a-In–Ga–Zn–O with cation ratio In:Ga:Zn = 10:1:1, O atom (neighbours In at 2.05 Å (which has 5 O), In at 2.15 Å (6 O), In at 2.22 Å (6 O); 2.71 Å from the defect) at interstitial H (charge -1; as H on metal; nearest metals In at 1.8 Å, Zn at 2.2 Å, In at 2.8 Å, In at 3.2 Å and In at 3.2 Å)
functional: LAK ΔSCF on r2SCAN geometries
remark: not checked against measurements; a learned potential made the glass; usually not the lowest form at this charge; includes a lasting rearrangement of the glass; without the cell's charged background, about 0.2 eV higher per unit of positive charge
O 1s BE shift vs. mean O BE of the defect-free film: -0.66 eV

amorphous In-Ga-Zn oxide (In:Ga:Zn = 1:3:6), O atom (neighbours Ga at 1.86 Å (which has 4 O), Zn at 1.91 Å (4 O), Zn at 2.00 Å (4 O), Zn at 2.14 Å (5 O); 3.31 Å from the defect) at an O vacancy with one H 3.7 Å away (charge -1; as H on metal; the missing O was bonded to 1 Ga and 3 Zn; the metals nearest to the vacant site are Ga at 1.3 Å, Ga at 1.7 Å, Zn at 2.3 Å, Zn at 3.3 Å and Zn at 3.4 Å)
functional: HSE06 ΔSCF on r2SCAN geometries
remark: not checked against measurements; a learned potential made the glass; metals trap two of the electrons, and in HSE06 such forms are almost never as stable as charge +1; without the cell's charged background, about 0.2 eV higher per unit of positive charge
O 1s BE shift vs. mean O BE of the defect-free film: -0.02 eV

a-In–Ga–Zn–O with cation ratio In:Ga:Zn = 1:4:1, O atom (of a hydroxyl; neighbours Ga at 1.93 Å (which has 4 O), Zn at 1.95 Å (4 O); H at 0.981 Å; 0.98 Å from the defect) at an O vacancy holding two H (charge +2; as one H on metal and a hydroxyl; the missing O was bonded to 2 Ga and 1 Zn; nearest metals Ga at 1.9 Å, Ga at 2.2 Å, Zn at 2.6 Å, Ga at 3.0 Å and Ga at 3.6 Å)
functional: r2SCAN ΔSCF
remark: a learned potential made the glass; without the cell's charged background, about 0.2 eV higher per unit of positive charge
O 1s BE shift vs. mean O BE of the defect-free film: 1.83 eV

hydroxylated (0001) slab of hexagonal La2O3 (OH coverage: 10.0 nm⁻²), surface O atom (bonded to 3 La, and to Hf of the adsorbate; 0.3 Å below the adsorbate-free surface's top heavy atom) beside the adsorbed product of the step O-H* + O-Hf(C5H5)(NMe2)2* → (O)2Hf(C5H5)(NMe2)* + HNMe2 (earlier: HfCp(NMe2)3 binds at O-H and loses NMe2 as HNMe2), coverage 0.83 × 10¹⁴ cm⁻²
functional: r2SCAN ΔSCF on r2SCAN+rVV10 geometries
remark: its lab check passed, but had no case like this; one of several forms of this termination; the surface is metastable, as it has a lower form; the substrate's O line converged slowly; the product may have lower forms; a little less sure, as it converged slowly
ΔEB(O 1s) relative to the substrate line: 0.98 eV
final-state contribution to the O 1s core-level shift relative to the substrate peak: 0.23 eV

bare (001) surface of monoclinic HfO2, O atom (bonded to H and O, and to Hf of the surface) of intact adsorbed H2O2, coverage 0.95 × 10¹⁴ cm⁻²
functional: PBEsol ΔSCF on r2SCAN+rVV10 geometries
remark: not checked against measurements; the surface is metastable, as it has a lower form; at best metastable, as a reacted form is lower; a bond of the surface opens; less sure, as electrons probably drifted into a level that the hole pulls down
O 1s BE shift (ref. O bound to H and O in H2O2 gas): 0.16 eV

TMS-silylated amorphous SiO2 with 2.1 O-SiMe3 and 2.1 OH per nm², O atom (in C4H8O; bonded to C, and to Si of the surface) of reacted butanal (turned into C5H11O (with CH3 from the slab, on Si)), coverage 0.69 × 10¹⁴ cm⁻²
functional: PBEsol ΔSCF on r2SCAN+rVV10 geometries
remark: not checked against measurements; one small patch, and a learned potential made the glass; the surface is metastable, as it has a lower form; other products may be lower
core-level O 1s binding-energy shift (relative to O bonded to C in gaseous butanal): -1.68 eV

monoclinic ZrO2, substitutional Ti impurity at the Zr site complexed with a substitutional Hf impurity at the Zr site, charge 0, atom: O with 2 Zr at 2.13 Å, 1 Hf at 2.20 Å and 1 Ti at 2.34 Å, 2.2 Å from the defect
functional: r2SCAN ΔSCF
remark: such values missed their lab check
O 1s binding energy shift with respect to the corresponding site in the pristine bulk: -0.22 eV
O 1s core-level binding energy shift relative to the average over O sites in the perfect crystal: 0.01 eV
initial-state contribution to the O 1s core-level shift relative to the same site in the perfect crystal: -0.15 eV
final-state contribution to the O 1s core-level shift relative to the same site in the perfect crystal: -0.07 eV

In-Zn-O in the amorphous phase (In:Zn at. ratio 5:1), O atom (neighbours Zn at 2.03 Å (which has 4 O), In at 2.15 Å (6 O), In at 2.15 Å (6 O), In at 2.39 Å (6 O)), no defects, quench #4
functional: LAK ΔSCF on r2SCAN geometries
remark: not checked against measurements; a learned potential made the glass
O 1s BE shift vs. mean O BE of the defect-free film: -0.20 eV

low-density non-crystalline InGaZnO4 (mass density 5.24 g/cm³), O atom (of those within 4 Å) whose 1s level changes most at an O vacancy (charge +2)
functional: LAK ΔSCF on r2SCAN geometries
remark: not checked against measurements; a learned potential made the glass; without the cell's charged background, about 0.2 eV higher per unit of positive charge; some sites aren't minima in HSE06; most sites include a lasting rearrangement of the glass
ΔEB(O 1s) averaged over the 4 sites with a first coordination shell of 2 In and 1 Zn, measured from the mean O value in the film without defects: -0.20 eV

hydroxylated α-Al2O3(0001) (15.3 bridging OH/nm²), O atom (in C6H14O3V; bonded to V; accepting an H bond from O) of the adsorbed product of the step O-H* + VO(OiPr)3 → O-VO(OiPr)2* + iPrOH, coverage 0.73 × 10¹⁴ cm⁻²
functional: PBEsol ΔSCF on r2SCAN+rVV10 geometries
remark: not checked against measurements; the product may have lower forms; less sure, as electrons probably drifted into a level that the hole pulls down
core-level O 1s binding-energy shift (relative to O bonded to V in gaseous VO(OiPr)3): -1.24 eV

amorphous HfO2 on single-layer WSe2, O atom (bonded to 3 Hf at 2.03 to 2.24 Å; 2.1 Å from the defect's centre; 1.3 Å into the amorphous HfO2 from the interface) at an O vacancy (charge 0; 1.5 Å into the amorphous HfO2 from the interface) in a stack
functional: PBEsol ΔSCF on HSE06+D3(BJ) geometries
remark: atoms' shifts narrowly missed their lab check; one small model of the interface
change in the same atom's O 1s binding energy on introducing the defect: 0.56 eV
O 1s chemical shift due to initial-state effects, relative to the same atom in the defect-free system: 0.81 eV
ΔEB^final(O 1s), screening term only, vs. the same atom without the defect: -0.25 eV

bare TiN(100), O atom (bonded to C, and to Ti of the surface; one of 2 alike) of intact adsorbed RuCpEt(CO)2, coverage 0.86 per nm²
functional: PBEsol ΔSCF on r2SCAN+rVV10 geometries
remark: not checked against measurements
core-level O 1s binding-energy shift (relative to O bonded to C in gaseous RuCpEt(CO)2, after adding the adsorbate-free surface's work function): -3.76 eV